Calculated properties

| crystal | space group | case | method | remark | result |
|---|---|---|---|---|---|
| 4H-silicon carbide | - | Al at an interstitial site (Al(i)), 4H polytype, charge +3 | r2SCAN + T-matrix | not checked against measurements; the defect's scattering is probably a little low; a charged defect's resonance can depend on the cell's size | lowest resonance frequency of phonon scattering from scattering phase shifts, sharp and broad resonances alike 8.8 THz |
| rhodium aluminide | Pm-3m, No. 221 | K-for-Al substitution (KAl) | optB86b-vdW on r2SCAN geometries | not checked against measurements | solution energy of K relative to bulk K and bulk Al 5.12 eV |
| AlHCl adsorbate on D0₂₃-type ZrAl3(110), Al termination | - | - | rev-vdW-DF2 | - | shortest bond from adsorbate Al to surface Al 2.65 Å; minimum adsorbate–surface Al–Zr distance 2.75 Å; minimum adsorbate–surface H–Al distance 1.76 Å; d(Al–Cl) in the adsorbate 2.13 Å; d(Al–H) in the adsorbate 1.78 Å |
| breaking of the Si-C bond by H2O attack on Si(OSiH3)2(OH)-CH3 (a molecular model of low-k organosilicate) in aqueous media | - | 3 further explicit waters, in pure water, an alternative to the lowest path found, dissociative path | r2SCAN-D4/SMD//B3LYP-D4 | this method missed its lab check; rough, as a constrained structure stands in for a saddle | ΔG‡(25 °C, largest rise from reactants or any earlier minimum) 187.4 kJ mol⁻¹ |